Formula, Symmetry, Method, Remark, Direction-averaged hole mass mh (harmonic mean) [m₀]
trigonal Cs2PtTeO6, "P-3m1, trigonal", r2SCAN-L, doubtful, 7.151